Relaxed structures from a DFT study of these cases:
- trichloro(cyclopentadienyl)hafnium adsorbed on a full inhibitor layer of aniline (bound by aniline → C6H6N* + ½ H2; 2.7 per nm²) on bare W(110)
- the reaction HfCpCl3 → Hf(C5H5)Cl2* + Cl* (HfCpCl3 = trichloro(cyclopentadienyl)hafnium) at a full inhibitor layer of aniline (bound by aniline → C6H6N* + ½ H2; 2.7 per nm²) on bare W(110)
- the reaction [C6H6N]* + HfCpCl3 → Cl* + [C6H6N]Hf(C5H5)Cl2* (HfCpCl3 = trichloro(cyclopentadienyl)hafnium) at a full inhibitor layer of aniline (bound by aniline → C6H6N* + ½ H2; 2.7 per nm²) on bare W(110)
- the reaction HfCpCl3 → C5H4Cl3Hf* + H* (by C-H scission; HfCpCl3 = trichloro(cyclopentadienyl)hafnium) at a full inhibitor layer of aniline (bound by aniline → C6H6N* + ½ H2; 2.7 per nm²) on bare W(110)
- trichloro(cyclopentadienyl)hafnium adsorbed on a full inhibitor layer of aniline (bound by aniline → C6H6N* + ½ H2; 2.7 per nm²), less one molecule per cell, on bare W(110)

They can include metastable forms and reference structures, such as a clean host or a free molecule. Learned potentials proposed many of the starting structures, and made any amorphous part.

A slab (C24H24N4W84), relaxed in r2SCAN+rVV10 with the first 42 atoms held:
136
Lattice="12.9382 0 0 -5.9863 11.47 0 0 0 25" pbc="T T F"
W 3.862 0.273 6
W 11.586 0.819 6
W 6.373 1.365 6
W 1.159 1.912 6
W 8.883 2.458 6
W 3.669 3.004 6
W -1.545 3.55 6
W 6.179 4.096 6
W 0.965 4.643 6
W 8.69 5.189 6
W 3.476 5.735 6
W -1.738 6.281 6
W 5.986 6.827 6
W 0.772 7.374 6
W 8.497 7.92 6
W 3.283 8.466 6
W -1.931 9.012 6
W 5.793 9.558 6
W 0.579 10.104 6
W -4.635 10.651 6
W 3.09 11.197 6
W 0 0 8.235
W 7.724 0.546 8.235
W 2.51 1.092 8.235
W 10.235 1.639 8.235
W 5.021 2.185 8.235
W -0.193 2.731 8.235
W 7.531 3.277 8.235
W 2.317 3.823 8.235
W 10.042 4.37 8.235
W 4.828 4.916 8.235
W -0.386 5.462 8.235
W 7.338 6.008 8.235
W 2.124 6.554 8.235
W -3.09 7.101 8.235
W 4.635 7.647 8.235
W -0.579 8.193 8.235
W 7.145 8.739 8.235
W 1.931 9.285 8.235
W -3.283 9.832 8.235
W 4.441 10.378 8.235
W -0.772 10.924 8.235
W 3.872 0.272 10.444
W 0.758 7.402 10.435
W 3.287 8.452 10.441
W 0.592 10.107 10.431
W 3.115 11.173 10.422
W 11.593 0.842 10.467
W 6.353 1.362 10.465
W 1.152 1.915 10.528
W 8.892 2.467 10.488
W 3.637 3.01 10.483
W -1.554 3.556 10.458
W 6.202 4.074 10.461
W 0.963 4.645 10.495
W 8.692 5.181 10.482
W 3.46 5.742 10.483
W -1.754 6.289 10.475
W 5.994 6.818 10.462
W 8.491 7.92 10.487
W -1.929 9.024 10.475
W 5.807 9.554 10.517
W -4.631 10.655 10.502
W 7.853 0.534 12.592
W 10.264 1.719 12.612
W 4.846 4.859 12.633
W -0.391 5.523 12.562
W -0.602 8.238 12.638
W -3.282 9.799 12.629
W 4.407 10.418 12.582
W 2.637 1.051 12.709
W 5.036 2.152 12.656
W -0.181 2.777 12.688
W 7.515 3.276 12.722
W 9.994 4.379 12.71
W 7.285 5.998 12.66
W 2.071 6.565 12.653
W -3.06 7.131 12.673
W 4.614 7.63 12.712
W 7.091 8.735 12.699
W 1.929 9.242 12.666
W -0.685 10.927 12.697
W 12.801 0.018 12.835
W 2.271 3.894 12.854
N 6.272 2.12 14.374
N 2.648 5.558 14.408
N 9.905 5.762 14.431
N 1.028 3.057 14.456
C 6.614 0.718 14.554
C 4.02 5.975 14.579
C -5.082 10.335 14.617
C -3.72 10.988 14.587
C 1.039 1.649 14.664
C 0.092 9.77 14.721
C 2.465 10.516 14.687
C 8.031 0.451 14.757
C 2.321 0.978 14.825
C 4.96 4.896 14.816
C 6.376 5.248 14.836
C 5.782 7.681 14.823
C 1.521 9.435 14.842
C -0.382 11.154 14.834
H -0.654 4.759 14.883
H 8.99 5.712 14.863
C 6.804 6.621 14.867
C 4.374 7.352 14.878
C -0.197 1.014 15.031
H 7.888 9.295 14.956
H 3.489 10.33 15.035
H -0.582 9.012 15.138
H -2.944 10.429 15.121
C 6.699 11.081 15.086
H 6.041 2.606 15.241
H 8.632 1.171 15.302
H 11.901 1.625 15.345
H 0.719 3.583 15.27
H 7.05 4.524 15.285
H 2.09 5.598 15.257
H 6.039 8.602 15.331
H 4.6 4.035 15.372
C -2.121 6.19 15.427
H 3.673 8 15.389
H 7.682 6.844 15.466
H 1.776 8.582 15.46
H 5.853 10.578 15.534
H -1.235 11.397 15.46
H 3.014 1.386 15.557
C -0.862 5.602 15.551
H -3.447 7.683 16.224
C -2.482 7.198 16.331
C -0.003 5.984 16.578
H 0.94 5.467 16.727
C -1.608 7.598 17.33
C -0.363 6.99 17.465
H -1.903 8.386 18.014
H 0.31 7.286 18.26

A slab (C29Cl3H29HfN4W84), relaxed in r2SCAN+rVV10 with the first 42 atoms held:
150
Lattice="12.9382 0 0 -5.9863 11.47 0 0 0 27.5" pbc="T T F"
W 3.862 0.273 6
W 11.586 0.819 6
W 6.373 1.365 6
W 1.159 1.912 6
W 8.883 2.458 6
W 3.669 3.004 6
W -1.545 3.55 6
W 6.179 4.096 6
W 0.965 4.643 6
W 8.69 5.189 6
W 3.476 5.735 6
W -1.738 6.281 6
W 5.986 6.827 6
W 0.772 7.374 6
W 8.497 7.92 6
W 3.283 8.466 6
W -1.931 9.012 6
W 5.793 9.558 6
W 0.579 10.104 6
W -4.635 10.651 6
W 3.09 11.197 6
W 0 0 8.235
W 7.724 0.546 8.235
W 2.51 1.092 8.235
W 10.235 1.639 8.235
W 5.021 2.185 8.235
W -0.193 2.731 8.235
W 7.531 3.277 8.235
W 2.317 3.823 8.235
W 10.042 4.37 8.235
W 4.828 4.916 8.235
W -0.386 5.462 8.235
W 7.338 6.008 8.235
W 2.124 6.554 8.235
W -3.09 7.101 8.235
W 4.635 7.647 8.235
W -0.579 8.193 8.235
W 7.145 8.739 8.235
W 1.931 9.285 8.235
W -3.283 9.832 8.235
W 4.441 10.378 8.235
W -0.772 10.924 8.235
W 3.864 0.267 10.442
W 6.211 4.092 10.432
W 0.77 7.399 10.432
W 3.281 8.458 10.447
W 0.582 10.113 10.441
W 11.589 0.835 10.461
W 6.362 1.352 10.459
W 1.155 1.907 10.542
W 8.888 2.464 10.489
W 3.668 2.993 10.521
W -1.556 3.545 10.464
W 0.975 4.636 10.491
W 8.709 5.203 10.473
W 3.464 5.742 10.485
W -1.752 6.269 10.465
W 5.988 6.829 10.458
W 8.486 7.922 10.471
W -1.933 9.013 10.456
W 5.796 9.565 10.516
W -4.632 10.657 10.492
W 3.097 11.187 10.467
W 10.211 1.685 12.621
W 5.053 2.147 12.636
W 7.519 3.311 12.564
W 4.886 4.843 12.631
W -0.375 5.494 12.558
W 2.097 6.544 12.648
W -0.591 8.162 12.595
W -3.286 9.786 12.611
W 4.385 10.429 12.619
W 7.73 0.571 12.735
W -0.154 2.767 12.674
W 7.294 6.046 12.665
W -3.062 7.135 12.666
W 4.625 7.64 12.72
W 7.072 8.758 12.679
W 1.919 9.263 12.691
W -0.741 10.907 12.671
W 12.791 0.033 12.835
W 2.627 1.027 12.755
W 10.063 4.422 12.785
W 2.281 3.874 12.886
N 2.621 5.545 14.421
N -2.969 5.923 14.443
N 1.014 3.019 14.465
C 0.195 9.383 14.51
C 1.006 1.602 14.647
C 4.005 5.922 14.585
C -5.169 10.306 14.581
C -3.798 10.93 14.576
C 6.332 5.083 14.714
C 2.353 10.543 14.742
Cl 9.889 2.906 14.837
C 4.905 4.803 14.781
C 5.848 7.531 14.837
H -0.374 8.473 14.805
C 1.625 9.291 14.831
C -0.539 10.624 14.816
C 6.215 0.364 14.916
C 7.657 0.367 14.921
C 2.276 0.912 14.862
H -0.637 4.795 14.947
H 9.062 5.821 14.883
C 6.835 6.434 14.853
C 4.428 7.277 14.892
H 7.795 9.25 14.873
C -0.242 0.987 15.022
H 4.585 1.52 15.085
H 6.972 4.281 15.08
H -3.062 10.334 15.122
H 3.392 10.538 15.089
C 6.632 11.057 15.078
H 11.872 1.609 15.345
H 0.704 3.532 15.287
H 4.535 3.941 15.315
H 2.065 5.594 15.27
H 8.163 1.17 15.449
N 5.558 1.51 15.434
H 3.772 7.955 15.42
H 6.147 8.433 15.357
C -2.055 6.286 15.466
H 7.661 6.577 15.548
H 1.972 8.477 15.456
H -1.413 10.557 15.454
H 5.769 10.556 15.499
C -0.832 5.636 15.619
H 2.859 1.254 15.715
H -3.348 7.808 16.254
C -2.399 7.294 16.376
C 0.027 5.977 16.661
H 0.942 5.416 16.826
H 0.622 10.517 17.123
Hf 5.68 2.043 17.421
C -1.532 7.645 17.4
C -0.311 6.992 17.548
Cl 7.434 3.6 17.643
Cl 3.648 3.216 17.704
H -1.94 10.881 17.845
C 0.274 11.146 17.928
H -1.811 8.427 18.098
C -1.077 11.332 18.315
H 0.355 7.253 18.361
H 8.137 0.586 18.704
C 7.065 0.477 18.769
C 4.887 0.758 19.412
C 6.217 1.146 19.687
H 4.004 1.117 19.916
H 6.533 1.853 20.439

A slab (C29Cl3H29HfN4W84), relaxed in r2SCAN+rVV10 with the first 42 atoms held:
150
Lattice="12.9382 0 0 -5.9863 11.47 0 0 0 27.5" pbc="T T F"
W 3.862 0.273 6
W 11.586 0.819 6
W 6.373 1.365 6
W 1.159 1.912 6
W 8.883 2.458 6
W 3.669 3.004 6
W -1.545 3.55 6
W 6.179 4.096 6
W 0.965 4.643 6
W 8.69 5.189 6
W 3.476 5.735 6
W -1.738 6.281 6
W 5.986 6.827 6
W 0.772 7.374 6
W 8.497 7.92 6
W 3.283 8.466 6
W -1.931 9.012 6
W 5.793 9.558 6
W 0.579 10.104 6
W -4.635 10.651 6
W 3.09 11.197 6
W 0 0 8.235
W 7.724 0.546 8.235
W 2.51 1.092 8.235
W 10.235 1.639 8.235
W 5.021 2.185 8.235
W -0.193 2.731 8.235
W 7.531 3.277 8.235
W 2.317 3.823 8.235
W 10.042 4.37 8.235
W 4.828 4.916 8.235
W -0.386 5.462 8.235
W 7.338 6.008 8.235
W 2.124 6.554 8.235
W -3.09 7.101 8.235
W 4.635 7.647 8.235
W -0.579 8.193 8.235
W 7.145 8.739 8.235
W 1.931 9.285 8.235
W -3.283 9.832 8.235
W 4.441 10.378 8.235
W -0.772 10.924 8.235
W 6.202 4.079 10.445
W 0.769 7.4 10.433
W 3.281 8.458 10.447
W 0.588 10.111 10.438
W 3.874 0.282 10.451
W 11.592 0.835 10.455
W 6.365 1.346 10.471
W 1.158 1.911 10.535
W 8.891 2.465 10.478
W 3.664 3.001 10.522
W -1.553 3.549 10.459
W 0.973 4.642 10.488
W 8.704 5.205 10.466
W 3.465 5.74 10.489
W -1.754 6.271 10.465
W 5.985 6.824 10.461
W 8.483 7.921 10.473
W -1.935 9.012 10.451
W 5.794 9.563 10.513
W -4.632 10.655 10.487
W 3.098 11.188 10.464
W 7.539 3.321 12.55
W 10.228 1.687 12.603
W 4.884 4.821 12.65
W -0.379 5.499 12.56
W 2.084 6.552 12.648
W -0.598 8.175 12.596
W -3.288 9.786 12.605
W 4.394 10.427 12.614
W 7.751 0.567 12.712
W 2.629 1.036 12.726
W -0.15 2.774 12.665
W 7.285 6.043 12.665
W -3.062 7.138 12.663
W 4.614 7.644 12.723
W 7.064 8.751 12.679
W 1.919 9.269 12.694
W -0.753 10.878 12.655
W 12.798 0.032 12.824
W 5.106 2.131 12.757
W 10.058 4.423 12.778
W 2.272 3.878 12.874
N 2.605 5.559 14.417
N -2.984 5.919 14.436
N 1.02 3.006 14.455
C 6.168 0.48 14.609
C 1.02 1.589 14.634
C 3.988 5.94 14.58
C 0.145 9.468 14.556
C -5.154 10.294 14.569
C -3.786 10.923 14.559
C 6.309 5.114 14.731
C 2.323 10.627 14.722
C 2.294 0.905 14.832
Cl 9.992 2.892 14.827
C 4.887 4.823 14.806
C 5.82 7.56 14.842
C 1.588 9.377 14.83
C -0.589 10.722 14.799
H 8.196 1.387 14.88
N 5.578 1.759 14.932
H -0.648 4.786 14.942
H 9.047 5.815 14.877
C 6.812 6.467 14.853
C 4.403 7.296 14.894
H -0.419 8.569 14.875
H 7.813 9.24 14.87
C 7.621 0.449 14.959
C -0.221 0.971 15.019
H 6.949 4.322 15.111
H -3.048 10.324 15.099
H 3.363 10.612 15.065
C 6.648 11.043 15.069
H 4.595 1.625 15.181
H 11.896 1.593 15.349
H 0.709 3.516 15.279
H 2.045 5.617 15.263
H 4.537 3.984 15.394
H 3.738 7.972 15.415
H 6.115 8.464 15.362
C -2.068 6.28 15.458
H 7.642 6.612 15.545
H 1.939 8.58 15.478
H 5.788 10.544 15.497
H -1.447 10.74 15.464
C -0.846 5.629 15.611
H 2.89 1.253 15.674
H -3.355 7.81 16.242
C -2.409 7.292 16.365
C 0.009 5.965 16.659
H 0.922 5.4 16.827
Hf 6.515 1.301 16.933
H 0.593 9.665 17.124
Cl 7.683 3.316 17.317
H 3 10.849 17.325
C -1.544 7.641 17.391
C -0.328 6.979 17.546
Cl 4.297 2.048 17.655
C 0.849 10.474 17.79
C 2.12 11.104 17.893
H -1.823 8.428 18.083
H 0.335 7.235 18.363
C -0.016 11.103 18.708
C 8.018 0.634 18.884
H -1.062 10.884 18.85
H 8.806 1.312 19.169
C 6.695 0.654 19.371
H 6.292 1.346 20.093

A slab (C23Cl3H23HfN3W84), relaxed in r2SCAN+rVV10 with the first 42 atoms held:
137
Lattice="12.9382 0 0 -5.9863 11.47 0 0 0 25" pbc="T T F"
W 3.862 0.273 6
W 11.586 0.819 6
W 6.373 1.365 6
W 1.159 1.912 6
W 8.883 2.458 6
W 3.669 3.004 6
W -1.545 3.55 6
W 6.179 4.096 6
W 0.965 4.643 6
W 8.69 5.189 6
W 3.476 5.735 6
W -1.738 6.281 6
W 5.986 6.827 6
W 0.772 7.374 6
W 8.497 7.92 6
W 3.283 8.466 6
W -1.931 9.012 6
W 5.793 9.558 6
W 0.579 10.104 6
W -4.635 10.651 6
W 3.09 11.197 6
W 0 0 8.235
W 7.724 0.546 8.235
W 2.51 1.092 8.235
W 10.235 1.639 8.235
W 5.021 2.185 8.235
W -0.193 2.731 8.235
W 7.531 3.277 8.235
W 2.317 3.823 8.235
W 10.042 4.37 8.235
W 4.828 4.916 8.235
W -0.386 5.462 8.235
W 7.338 6.008 8.235
W 2.124 6.554 8.235
W -3.09 7.101 8.235
W 4.635 7.647 8.235
W -0.579 8.193 8.235
W 7.145 8.739 8.235
W 1.931 9.285 8.235
W -3.283 9.832 8.235
W 4.441 10.378 8.235
W -0.772 10.924 8.235
W 3.875 0.273 10.434
W 0.749 7.385 10.447
W 3.286 8.451 10.441
W 0.592 10.106 10.427
W 3.12 11.177 10.432
W 11.597 0.833 10.452
W 6.358 1.358 10.463
W 1.153 1.92 10.525
W 8.884 2.458 10.477
W 3.642 3.011 10.474
W -1.542 3.566 10.466
W 6.203 4.082 10.468
W 0.961 4.651 10.5
W 8.694 5.19 10.481
W 3.461 5.745 10.48
W -1.76 6.278 10.486
W 5.998 6.816 10.466
W 8.487 7.906 10.488
W -1.932 9.017 10.47
W 5.807 9.551 10.513
W -4.628 10.653 10.495
W 7.846 0.517 12.625
W 10.257 1.677 12.599
W 4.854 4.861 12.629
W 2.075 6.559 12.632
W -0.59 8.244 12.584
W -3.289 9.835 12.594
W 4.405 10.413 12.593
W 2.637 1.066 12.699
W 5.017 2.155 12.659
W -0.15 2.764 12.661
W 7.479 3.253 12.668
W 10.039 4.387 12.688
W -0.44 5.528 12.702
W 7.336 5.999 12.727
W -3.122 7.128 12.729
W 4.631 7.63 12.714
W 7.08 8.74 12.687
W 1.937 9.244 12.663
W -0.691 10.929 12.693
W 12.803 0.012 12.822
W 2.292 3.896 12.833
N 6.204 2.081 14.386
N 1.044 3.065 14.434
N 2.68 5.551 14.383
C 6.538 0.673 14.549
C 4.043 5.978 14.565
C -5.064 10.339 14.607
C -3.71 11.001 14.569
C 1.07 1.663 14.652
C 0.052 9.726 14.702
C 2.411 10.496 14.708
C 7.952 0.418 14.779
C 2.342 0.988 14.816
C 4.988 4.905 14.816
C 5.775 7.697 14.843
C 1.483 9.4 14.833
C -0.444 11.103 14.833
Cl 10.029 2.957 14.856
C 6.392 5.279 14.9
C 6.793 6.645 14.924
C 4.372 7.358 14.878
C -0.167 1.019 14.998
H 7.905 9.303 14.951
H -0.613 8.961 15.108
H 3.432 10.327 15.07
H -2.931 10.45 15.098
C 6.724 11.089 15.073
H 0.674 3.611 15.208
H 2.147 5.504 15.249
Cl -2.924 7.799 15.198
H 11.941 1.625 15.331
H 6.02 2.58 15.256
H 7.075 4.551 15.325
Cl -0.184 5.8 15.344
H 6.022 8.63 15.334
H 8.514 1.126 15.37
H 4.616 4.042 15.36
H 7.7 6.91 15.443
H 3.654 7.997 15.375
H 3.051 1.394 15.533
Hf -2.549 5.401 15.469
H 1.741 8.546 15.451
H 5.872 10.594 15.52
H -1.296 11.33 15.465
H 8.38 3.58 17.108
C 9.107 4.333 17.368
H 7.91 6.203 17.366
C 8.863 5.716 17.499
H 10.978 3.145 17.628
C 10.479 4.101 17.648
C -2.859 6.339 17.873
C -1.869 5.342 17.971
H -2.712 7.395 18.034
H -0.831 5.504 18.22

A slab (C23Cl3H23HfN3W84), relaxed in r2SCAN+rVV10 with the first 42 atoms held:
137
Lattice="12.9382 0 0 -5.9863 11.47 0 0 0 25" pbc="T T F"
W 3.862 0.273 6
W 11.586 0.819 6
W 6.373 1.365 6
W 1.159 1.912 6
W 8.883 2.458 6
W 3.669 3.004 6
W -1.545 3.55 6
W 6.179 4.096 6
W 0.965 4.643 6
W 8.69 5.189 6
W 3.476 5.735 6
W -1.738 6.281 6
W 5.986 6.827 6
W 0.772 7.374 6
W 8.497 7.92 6
W 3.283 8.466 6
W -1.931 9.012 6
W 5.793 9.558 6
W 0.579 10.104 6
W -4.635 10.651 6
W 3.09 11.197 6
W 0 0 8.235
W 7.724 0.546 8.235
W 2.51 1.092 8.235
W 10.235 1.639 8.235
W 5.021 2.185 8.235
W -0.193 2.731 8.235
W 7.531 3.277 8.235
W 2.317 3.823 8.235
W 10.042 4.37 8.235
W 4.828 4.916 8.235
W -0.386 5.462 8.235
W 7.338 6.008 8.235
W 2.124 6.554 8.235
W -3.09 7.101 8.235
W 4.635 7.647 8.235
W -0.579 8.193 8.235
W 7.145 8.739 8.235
W 1.931 9.285 8.235
W -3.283 9.832 8.235
W 4.441 10.378 8.235
W -0.772 10.924 8.235
W 3.875 0.276 10.436
W 0.749 7.384 10.445
W 3.288 8.447 10.438
W 0.59 10.104 10.427
W 3.115 11.168 10.426
W 11.593 0.839 10.454
W 6.364 1.364 10.473
W 1.153 1.922 10.525
W 8.883 2.456 10.483
W 3.643 3.011 10.474
W -1.54 3.572 10.464
W 6.202 4.081 10.463
W 0.96 4.647 10.503
W 8.691 5.185 10.488
W 3.461 5.742 10.481
W -1.76 6.281 10.48
W 6 6.814 10.469
W 8.486 7.908 10.485
W -1.934 9.021 10.472
W 5.806 9.55 10.513
W -4.628 10.658 10.493
W 7.842 0.486 12.632
W 10.265 1.655 12.57
W 4.859 4.85 12.625
W 2.084 6.552 12.621
W -0.6 8.243 12.579
W -3.297 9.846 12.592
W 4.402 10.394 12.591
W 2.622 1.077 12.696
W 5.02 2.146 12.657
W -0.168 2.765 12.685
W 7.509 3.221 12.725
W 10.057 4.404 12.671
W -0.452 5.526 12.709
W 7.338 6.008 12.73
W -3.136 7.131 12.731
W 4.642 7.622 12.723
W 7.08 8.749 12.683
W 1.937 9.231 12.661
W -0.69 10.925 12.699
W 12.786 0.012 12.817
W 2.285 3.897 12.841
N 6.192 2.054 14.389
N 2.68 5.552 14.381
C 6.527 0.646 14.55
N 1.02 3.106 14.458
C 4.048 5.957 14.563
C -5.128 10.381 14.6
C -3.771 11.033 14.566
C 1.013 1.708 14.683
C 0.022 9.703 14.703
C 2.387 10.455 14.729
C 7.945 0.381 14.784
C 2.279 1.018 14.815
Cl 9.355 3.244 14.768
C 4.964 4.862 14.808
C 5.822 7.631 14.847
C 1.452 9.366 14.836
C -0.46 11.083 14.84
C 6.377 5.195 14.87
C 6.82 6.552 14.931
C 4.409 7.328 14.883
H 7.838 9.341 14.939
C -0.238 1.071 14.99
H -0.652 8.944 15.106
H 3.402 10.274 15.096
H -2.995 10.481 15.099
C 6.649 11.131 15.055
H 0.64 3.669 15.214
H 2.149 5.512 15.247
Cl -2.998 7.813 15.221
H 11.852 1.677 15.29
H 6.02 2.552 15.262
H 4.575 4.003 15.347
H 7.036 4.449 15.297
Cl -0.133 5.937 15.266
H 6.089 8.555 15.346
H 8.506 1.069 15.404
H 3.709 7.978 15.393
H 1.707 8.5 15.439
H 3.002 1.421 15.519
Hf -2.484 5.462 15.454
H 7.697 6.771 15.525
H 5.799 10.632 15.503
H -1.315 11.317 15.465
H 8.171 4.27 17.295
H 10.513 2.938 17.393
C 10.382 4.002 17.52
C 9.144 4.706 17.465
C 9.411 6.065 17.72
H 8.68 6.859 17.741
C -1.543 4.935 17.808
H -0.49 4.716 17.903
C -2.133 6.215 17.909
H -1.612 7.144 18.079

A slab (C23Cl3H23HfN3W84), relaxed in r2SCAN+rVV10 with the first 42 atoms held:
137
Lattice="12.9382 0 0 -5.9863 11.47 0 0 0 25" pbc="T T F"
W 3.862 0.273 6
W 11.586 0.819 6
W 6.373 1.365 6
W 1.159 1.912 6
W 8.883 2.458 6
W 3.669 3.004 6
W -1.545 3.55 6
W 6.179 4.096 6
W 0.965 4.643 6
W 8.69 5.189 6
W 3.476 5.735 6
W -1.738 6.281 6
W 5.986 6.827 6
W 0.772 7.374 6
W 8.497 7.92 6
W 3.283 8.466 6
W -1.931 9.012 6
W 5.793 9.558 6
W 0.579 10.104 6
W -4.635 10.651 6
W 3.09 11.197 6
W 0 0 8.235
W 7.724 0.546 8.235
W 2.51 1.092 8.235
W 10.235 1.639 8.235
W 5.021 2.185 8.235
W -0.193 2.731 8.235
W 7.531 3.277 8.235
W 2.317 3.823 8.235
W 10.042 4.37 8.235
W 4.828 4.916 8.235
W -0.386 5.462 8.235
W 7.338 6.008 8.235
W 2.124 6.554 8.235
W -3.09 7.101 8.235
W 4.635 7.647 8.235
W -0.579 8.193 8.235
W 7.145 8.739 8.235
W 1.931 9.285 8.235
W -3.283 9.832 8.235
W 4.441 10.378 8.235
W -0.772 10.924 8.235
W 3.875 0.273 10.434
W 0.75 7.385 10.446
W 3.287 8.451 10.441
W 0.593 10.106 10.427
W 3.12 11.176 10.432
W 11.596 0.834 10.452
W 6.358 1.358 10.462
W 1.152 1.92 10.525
W 8.884 2.458 10.477
W 3.642 3.011 10.473
W -1.541 3.566 10.467
W 6.203 4.081 10.469
W 0.961 4.651 10.5
W 8.695 5.19 10.481
W 3.461 5.746 10.48
W -1.76 6.277 10.486
W 5.999 6.816 10.465
W 8.487 7.906 10.488
W -1.932 9.017 10.47
W 5.807 9.551 10.514
W -4.628 10.653 10.495
W 7.845 0.515 12.626
W 10.256 1.677 12.599
W 4.854 4.859 12.628
W 2.077 6.559 12.631
W -0.591 8.244 12.583
W -3.287 9.835 12.593
W 4.405 10.411 12.594
W 2.634 1.067 12.697
W 5.015 2.152 12.658
W -0.151 2.764 12.664
W 7.478 3.251 12.666
W 10.039 4.389 12.691
W -0.44 5.528 12.703
W 7.337 5.998 12.726
W -3.122 7.128 12.731
W 4.635 7.628 12.717
W 7.081 8.74 12.686
W 1.938 9.242 12.663
W -0.691 10.927 12.694
W 12.8 0.011 12.821
W 2.292 3.896 12.832
N 6.202 2.073 14.385
N 1.043 3.074 14.437
N 2.686 5.55 14.381
C 6.536 0.665 14.548
C 4.051 5.973 14.564
C -5.075 10.349 14.607
C -3.72 11.008 14.566
C 1.064 1.673 14.658
C 0.049 9.719 14.702
C 2.409 10.487 14.714
C 7.951 0.41 14.779
C 2.334 0.995 14.815
C 4.99 4.895 14.816
C 5.791 7.683 14.842
C 1.48 9.393 14.837
C -0.446 11.096 14.833
Cl 9.986 2.971 14.857
C 6.395 5.261 14.9
C 6.803 6.624 14.926
C 4.386 7.351 14.879
C -0.177 1.032 14.995
H 7.895 9.312 14.951
H -0.617 8.954 15.105
H 3.43 10.317 15.076
H -2.94 10.455 15.09
C 6.714 11.1 15.072
H 0.67 3.623 15.208
H 2.156 5.498 15.248
Cl -2.935 7.797 15.202
H 11.929 1.639 15.322
H 6.021 2.573 15.255
H 7.077 4.529 15.318
Cl -0.16 5.834 15.337
H 6.043 8.615 15.334
H 8.509 1.117 15.376
H 4.613 4.032 15.357
H 7.712 6.882 15.445
H 3.672 7.991 15.382
H 1.739 8.535 15.449
H 3.05 1.399 15.526
Hf -2.515 5.405 15.469
H 5.861 10.606 15.518
H -1.297 11.323 15.466
H 8.294 3.74 17.132
C 9.089 4.427 17.38
H 8.058 6.393 17.43
C 8.967 5.822 17.54
H 10.855 3.079 17.596
C 10.442 4.075 17.631
C -2.699 6.336 17.891
C -1.796 5.255 17.956
H -2.457 7.374 18.055
H -0.744 5.324 18.185
